DFT-LDA predicts that perovskite SrTiO3 with 1 Ge for Ti in 4 formula units (stress-free, space group P4/m, pseudocubic axes a ≤ b ≤ c) (remark: not checked against measurements) has a length of lattice vector a of 3.825 Å, a lattice parameter b of 3.825 Å, a unit-cell dimension c of 3.846 Å, a V/f.u. of 56.25 Å3 and a ⟨B–X–B⟩ angle (B = octahedral cation, X = bridging anion) of 173.9 degrees.
harmonic transition-state theory on rev-vdW-DF2 gives the reaction Ti(CH3)CpCl2* + H* → TiCpCl2* + CH4* on Al-terminated Al3Ti(110) (remark: this method missed its lab check on barriers; the barrier may be far too high, as the path may not begin at the reactant's lowest pose) a log10 of the forward rate constant in site⁻¹ s⁻¹ at 200 °C and unit coverages of 2.4, a log10 of the forward rate constant in site⁻¹ s⁻¹ at 300 °C and unit coverages of 4.3, a log10 of the forward rate constant in site⁻¹ s⁻¹ at 400 °C and unit coverages of 5.7 and a log10 of the site-normalized backward rate constant in s⁻¹ at unit coverages, 300 °C of -7.5.
B3LYP-D4/C-PCM predicts that the first intermediate in the aqueous cleavage of the Hf-O bond of Hf(OH)3-OHf(OH)3 (a cluster model of HfO2) by H2O2 (keeping its O-O bond) (3 further explicit waters, etchant at 1 mol/L, a path on which the metal first binds the new group; at this point: with the bond whole and a new group other than water on the metal) has a length of the Hf–O bond to the leaving group of 2.148 Å.
DFT (PBEsol) gives a Rh adatom on Ru(0001) (remark: the same calculation in r2SCAN+rVV10 missed its lab check on barriers) a minimum activation energy for surface diffusion by hopping of 0.411 eV.
DD-PBE0 on HSE06 geometries predicts that Mo_Hf in monoclinic hafnia (No. 14) (charge -3, spin 1/2, about C1 symmetry, nucleus: Mo with 5 O at 2.04 to 2.27 Å and 1 Hf at 2.74 Å, part of the defect and with the most spin) (remark: this charge is never the stable one) has a Voronoi atomic spin population ρ of 0.985 electrons.
HSE06 on r2SCAN geometries predicts that interstitial Cu in amorphous InGaZnO4 (q = +1 e, Fermi level in mid-gap, arithmetic mean over the global-minimum sites of the cells) (remark: not checked against measurements; a learned potential made the glass) has an E_sol (ref. free Cu atom) of -3.83 eV.
rev-vdW-DF2 predicts that SiHF3 adsorbed on Si-terminated TaSi2(10-12) (remark: this method missed its lab check; some starts fell apart, so it may be short-lived) has a binding energy to the surface (negative if bound) of -0.24 eV and an energy of formation from HF(g), SiH4(g) and H2(g) of -4.15 eV.
HSE06 on r2SCAN geometries gives an O atom (bonded to 1 In, 1 Ga and 2 Zn; 3.36 Å from the defect) at interstitial H (charge +1; as a hydroxyl; nearest metals Zn at 2.2 Å, Zn at 2.4 Å, Zn at 2.5 Å, Ga at 2.5 Å and In at 2.7 Å) in amorphous mixed oxide of indium, gallium and zinc in the atomic proportions 1:1:2 (remark: such values missed their lab check; a learned potential made the glass) an oxygen-17 quadrupolar coupling C_Q of -2.87 MHz.
r2SCAN+rVV10 gives HCl on clean monoclinic ZrO2(001) (coverage 0.93 per nm², reacted: split into Cl (on Zr) and H (on O), 1 Cl-H bond opened) (remark: not checked against measurements; the surface is metastable, as it has a lower form) an adsorption energy of the reacted state relative to the gas-phase molecule (negative if exothermic) of -2.91 eV.
r2SCAN+rVV10 predicts that polar orthorhombic (Pca21) HfO2 with Sc on 6.25% of the cation sites, compensating vacancies on 1.56% of the O sites and uncompensated vacancies on 1.56% of the O sites (stress-free, one quasi-random Hf30Sc2O62 cell, single domain, axis 1 the long one and 3 along the polarization as counted from fluorite) (remark: not checked against measurements) has a C11 of 392 GPa, a C22 of 397 GPa, a C33 of 394 GPa, a C23 of 132 GPa, a C13 of 119 GPa and a C12 of 155 GPa.
rev-vdW-DF2 on r2SCAN+rVV10 geometries gives one O2 molecule on free-standing pristine monolayer 1H-MoS2 (in its physisorption well) a total magnetic moment μ_tot (spin contribution) of 2 μB.
r2SCAN meta-GGA predicts that a vacancy of O next to a vacancy of Si in ZrSiO4 (I41/amd) (in its lowest form at each charge) (remark: not checked against measurements) has a charge-state transition level (2-/3-) referenced to the VBM of 4.84 eV, a dε(-2/-3)/dP, referenced to the VBM of 17 meV/GPa and a ∂(E_CBM − ε(-2/-3))/∂P of 11 meV/GPa.
rev-vdW-DF2 predicts that Al(CH3)3 on CH3/Mo(110) at a precoverage of 7.1 CH3/nm² (surface cell area 1.12 nm²) has an adsorbate net charge from Bader charge analysis of -0.02 e, a work function change upon adsorption, ΔΦ of 0.31 eV and a top harmonic vibrational frequency of the adsorbed species of 3000 1/cm.
harmonic transition-state theory on RPBE//rev-vdW-DF2 predicts that the reaction CH3NC(CH3)(O)NCH3* → CH3NC(CH3)(O)NCH2* + H* on Co(0001) has a log10 k_fwd (s⁻¹) at 200 °C of 7.1, a log10 k_fwd (s⁻¹) at 300 °C of 8.2, a log10 k_fwd (s⁻¹) at 400 °C of 9.0 and a log10 of the site-normalized backward rate constant in s⁻¹ at unit coverages, 300 °C of 7.2.
HSE06 ΔSCF on r2SCAN geometries predicts that an O atom (neighbours In at 2.05 Å (which has 4 O), In at 2.07 Å (5 O), In at 2.11 Å (5 O); 2.75 Å from the defect) at an O vacancy (charge 0; the missing O was bonded to 3 In; nearest metals In at 1.9 Å, In at 2.5 Å, In at 2.5 Å, In at 3.1 Å and In at 3.3 Å) in amorphous In-Zn-O with In:Zn = 5:1 (remark: not checked against measurements; a learned potential made the glass; it may ionize in a larger cell) has an EB(O 1s) − ⟨EB(O 1s, defect-free film)⟩ of -0.41 eV.
PBEsol (partly with r2SCAN force constants) + T-matrix and Boltzmann transport predicts that vanadium on the In site in zincblende indium phosphide (No. 216) (charge-neutral, N↑ − N↓ = 2) (remark: the same calculation in r2SCAN missed its lab check; leaves out scattering by the defect's spin or reorientation) has a defect density threshold for 10% suppression of κph at T = 300 K of 8.1e+18 cm^-3 and a defect density threshold for 50% suppression of κph at T = 300 K of 1.2e+20 cm^-3.